Simulation summary

optB88-vdW predicts that Cu substituting for Ni in Hf2PtNiGe2 [P-4m2] (1 in 4) (remark: doubtful: it includes the strain energy of another functional's geometry) has a substitutional energy of 1.5 eV. PET-OMat-S+D3(BJ) (machine-learned potential) predicts that Sb substituting for S (Sb(S)) (site 3 of 3) in HfSSe [P3m1] (on 1 of 12 sublattice sites) has a substitutional energy of 3.3 eV. MACE-MPA-0 (machine-learned potential) gives Br substituting for Te (site 2 of 7) in GeBi2Sb2Te7 [P3m1] (1 in 21) (remark: doubtful: it includes the strain energy of another functional's geometry) a substitutional energy of -0.5 eV. r2SCAN+rVV10 gives Al substituting for Pb in Pb2HfTiO6 [P4mm] (1 in 8) (remark: doubtful: it includes the strain energy of another functional's geometry) a substitutional energy of -0.5 eV. revPBE gives Zr substituting for Hf in Hf3GeO8 [P-43m] (1 in 6) (remark: doubtful: it includes the strain energy of another functional's geometry) a substitutional energy of 0.0 eV. PET-OMat-S (machine-learned potential) predicts that Sb substituting for Mo (Sb(Mo)) in WMoN2 [Pmc21] (on 1 of 8 sublattice sites) has a substitutional energy of 5.2 eV. DFT-r2SCAN predicts that In substituting for Mg (In(Mg)) in MgZnO2 [P4/mmm] (on 1 of 8 sublattice sites) has a substitutional energy of 4.9 eV. DFT-r2SCAN gives Al substituting for Si (Al(Si)) (next to 5 Si and 5 W) in TaW3Si8 [Fmmm] (on 1 of 16 sublattice sites) a substitutional energy of 0.2 eV. DFT-r2SCAN predicts that Li substituting for Zn in ZnGaAlO4 [Imma] (1 in 4) has a substitutional energy of 1.5 eV. DFT-PBEsol predicts that Sn substituting for In (site 1 of 2) in In2AlGaS6 [R3] (1 in 6) has a substitutional energy of 0.9 eV. DFT-PBE predicts that W substituting for Lu (13-fold site) in Lu8Te [P-62m] (1 in 24) has a substitutional energy of 2.3 eV. PET-MAD-S 1.6 (machine-learned potential) predicts that S substituting for C in rock-salt VC [Fm-3m] (1 in 16) has a substitutional energy of 0.6 eV.